Simulation summary

rev-vdW-DF2 predicts that H2O on Ru(10-15) with preadsorbed ethylbenzene (1.8 molecules/nm²) (1.69 nm² cell, PhEt: ethylbenzene) has a Bader charge on the adsorbate (net) of -0.02 e, a change in work function due to adsorption of -0.02 eV and a harmonic ν_max of the adsorbate of 3457 cm^-1.
rev-vdW-DF2 gives N* on Ir(111) at an acac* precoverage of 3.1 nm⁻² (1.61 nm² cell, acac: acetylacetonate) (remark: the layer rearranges into a lower form than its reference; the search may have missed a lower arrangement of the layer) a Bader charge on the adsorbate (net) of -0.76 e, a change in work function due to adsorption of 0.02 eV and a harmonic ν_max of the adsorbate of 553 cm^-1.
rev-vdW-DF2 predicts that CCHC adsorbed on Rh(111) with an N precoverage of 6.0 nm⁻² (slab area 1.01 × 10⁻¹⁴ cm² per cell) (remark: the layer has a lower arrangement that the search missed) has a Bader charge on the adsorbate (net) of -0.49 e, a change in work function due to adsorption of -0.39 eV and a harmonic ν_max of the adsorbate of 3055 cm^-1.